DFT results

MgZr2Ti intermetallic (space group P4/mmm), neutral zirconium antisite on the titanium site (Zr_Ti), 36-site supercell, all Δμ = 0 relative to the elemental phases by r2SCAN+D3(BJ) (remark: doubtful: it includes the strain energy of another functional's geometry) → ΔEf 0.13 eV
Ca3Ga5 (space group P21/m), neutral H interstitial, 32-atom cell, Ga-rich by SevenNet-0 (machine-learned potential) → ΔEf -0.67 eV
B6N3P2As (space group P3m1), neutral P-on-B antisite (site 5 of 6), 48-atom cell, from the pure elements by DFT-LDA (remark: doubtful: it includes the strain energy of another functional's geometry) → ΔEf 4.73 eV
Nb5W4Al intermetallic (space group P4/mmm), neutral aluminum antisite on the tungsten site (Al_W) (14-fold site), 40-site supercell, all Δμ = 0 relative to the elemental phases by optPBE-vdW (remark: doubtful: it includes the strain energy of another functional's geometry) → ΔEf 0.13 eV